First-principles data

Within GGA-PBEsol, the (110) surface plane of orthorhombic CoNiAl2 (space group Pmm2, #25) (film thickness 8.7 Å) is found to have a DOS within ~0.2 eV of EF of 0.876 states/eV per atom.

Within optB88-vdW, tetragonal YAlIn2 (space group P4/mmm, #123) (remark: doubtful: it includes the strain energy of another functional's geometry) is found to have an excess enthalpy over a mechanical mixture of Pm-3m YAl3 and Pm-3m YIn3 of 44.07 meV atom⁻¹.

Within GGA-PBEsol, MgZnCd2O4 (space group Cmc21) is found to have a calculated band-gap energy of 0.54 eV.

Within GGA-PBE, the (001) surface plane of tetragonal WGe2 (space group I4/mmm, #139) (film thickness 16.6 Å) is found to have a DOS within ~0.2 eV of EF of 0.651 states/eV per atom.